DFT-PBEsol predicts that Cs2SeI4 in I4/mmm has a static k value of 7.3.
DFT-PBEsol gives Na2MgZrSe4 in P2/m (+1% biaxial strain in the (010) plane) (remark: doubtful) a static k value of 45.8.
DFT (r2SCAN) gives GaB5P6 in P31m (remark: doubtful) a static k value of 9.4.
DFT-PBEsol gives Cu2SiS3 in Cmc21 (-2% uniaxial strain along [100]) a static k value of 10.8.